Calculated properties

Within DFT-LDA, MoRu$_{2}$Ti$_{3}$ [P4/mmm, #123] (remark: doubtful: it includes the strain energy of another functional's geometry) is found to have a formation energy per atom of -0.53 eV atom⁻¹.